DFT results

r2SCAN meta-GGA gives triclinic Al1 As4 Ga1 In2 O2 Rb4 (#1) a mixing enthalpy with respect to Cm Rb₂InGaAs₂O and Cm Rb₂AlInAs₂O of 0.776 meV per atom.

OFR2 gives a film, in (110) orientation, of Cu1 La3 O6 (about 10 Å thick (on the ordered crystal's own axes), with Se for the outermost O) an IP of 5.50 eV.

DFT (PBEsol) predicts that the Al_Cu⁰ defect in cubic Ag1 Al6 Cu1 (#225) (32-atom cell, from the pure elements) (remark: doubtful) has an E_form of -0.01 eV.

rVV10 predicts that a 2D form of monoclinic Mo1 Se8 Ti2 Zr1 (#12) (2 layers) has a WF of 5.44 eV.

HSE06 hybrid DFT predicts that langasite-type Sr₃Al₃Si₂NbO₁₄ has an optical transition energy (median) of 12.25 eV.

DFT (PBEsol) gives a (10-10) film of Mg3Y3Zn2Al (about 13 Å thick (on the ordered crystal's own axes), with Gd for the outermost Y) (remark: doubtful: the cells may differ in a second way, such as a distortion that only some of them made, so their differences needn't come from the stated change) a WF of 3.50 eV.

HSE06 hybrid DFT predicts that the (100) surface of Li3UO4 (I4/mmm) (8.9 Å film) has a magnetic moment per atom of 0.12 Bohr magnetons per atom.

HSE06 hybrid DFT gives monoclinic Se3 Sn1 (#11) (remark: doubtful: it includes the strain energy of another functional's geometry) an E_form of -0.09 eV/atom.